Simulation summary

formula; system; theory; E_ZPE [eV]
gaseous LaI3⁻; doublet, anion of: lanthanum triiodide; ωB97X-D3(BJ); 0.036